Computed values

monoclinic Y2Sc2AlN5 in C2/m by DFT (r2SCAN) -> lattice constant a 10.75 Å, lattice constant b 3.219 Å, lattice constant c 7.974 Å, density 4.986 g/cm³, mean distance to the nearest neighbour 2.223 Å, β of the conventional cell 118.3 °
trigonal CsKCd2P2 (11-20) surface in P-3m1, thickness t = 4.4 Å by HLE17 -> electron affinity 1.4 eV
tetragonal Al2BP2As (1 0 0) surface in I-4m2, thickness t = 3.6 Å by PET-OMAD-S+D3(BJ) (machine-learned potential) -> surface energy 1.0 J/m²
monoclinic LaVO4 in P21/c, arsenic substituting for oxygen (As_O) (site 1 of 4), 1 out of 16 by DFT-PBEsol -> net spin moment of the cell 1 μB, largest spin moment on one atom 0.299 μB
triclinic K2Sn4SeS7 in P1 by DFT-PBEsol -> volume 29 Å³ per atom
Sr2Ni2As2N in C2/m, (010) surface, 4.0 Å film by HSEsol -> work function 2.7 eV
tetragonal Pt8Sb (1 0 0) surface in I4/mmm, thickness t = 8.4 Å by hybrid DFT (HSE06) -> work function 5.2 eV
orthorhombic CuAlSeTe in I212121, neutral missing selenium atom (V_Se), 32-atom supercell by hybrid DFT (HSE06) -> calculated widest gap near the Fermi level 1.937 eV, calculated gap between filled and empty levels 1.937 eV
SrS, (001) film, about 15 Å thick, with Zn for the outermost Sr by DFT-PBEsol -> mean distance to the nearest neighbour 2.659 Å, height between the outermost atoms 11.67 Å, distance from a replaced site to the nearest atom of the rest of the film 2.370 Å
V5Cr4 in I4/mmm by HSEsol -> calculated band gap 0.0 eV
Sc5Si2Te2 in Cmce, (110) surface, 12.9 Å film by PET-OMat-S (machine-learned potential) -> surface energy 1.2 J/m²
Sr3AgIn in Cmcm by hybrid DFT (HSE06) -> density of states within about 0.2 eV of the Fermi level 0.710 states/eV per atom
tetragonal BaTiRhP2 (1 0 0) surface in I-4m2, thickness t = 5.9 Å by DFT (r2SCAN) -> calculated band gap 0.0 eV
orthorhombic Nb2W2Mo (1 1 0) surface in Fmm2, thickness t = 7.8 Å by PET-OMat-S (machine-learned potential) -> surface energy 2.9 J/m²
rhombohedral Y5N (11-20) surface in R-3m, thickness t = 3.5 Å by v2-sregTM -> density of states within about 0.2 eV of the Fermi level 1.679 states/eV per atom
Sc4TaPN4 in Immm by MACE-MPA-0 (machine-learned potential) -> formation energy -1.6 eV per atom